- a-GaZnO (Ga:Zn = 2:1), Ga atom (bonded to 4 O; 3.69 Å from the defect) at interstitial H (charge -1; as H on metal; nearest metals Ga at 1.6 Å, Zn at 1.8 Å, Ga at 2.9 Å, Ga at 3.2 Å and Zn at 3.2 Å): r²SCAN (remark: not checked against measurements; a learned potential made the glass; usually not the lowest form at this charge; without the cell's charged background, about 0.2 eV higher per unit of positive charge; with the core hole its sign may differ) initial-state Ga 1s binding-energy shift (relative to its element's mean in the defect-free film) -0.41 eV, initial-state Ga 1s binding-energy shift (relative to the same atom without the defect) -0.30 eV